formula & symmetry & case & theory & remark & smallest nearest-neighbour separation between chlorine atoms [Å] & minimum interatomic distance r$_{min}$ for Cl-Cu pairs [Å] & minimum interatomic distance r$_{min}$ for Cl-Al pairs [Å] & smallest nearest-neighbour separation between copper atoms [Å] & minimum interatomic distance r$_{min}$ for Cu-Al pairs [Å] & smallest nearest-neighbour separation between aluminum atoms [Å] \\
\hline
copper dialuminide & I4/mcm, no. 140 & random substitution of aluminum by chlorine, 11.9 per 100 lattice sites, or 18% of the Al sites & PBEsol & the lattice partly rebuilt itself on relaxing; a cell changed shape, which a film might not allow & 2.90 & 2.17 & 2.23 & 2.35 & 2.37 & 2.52 \\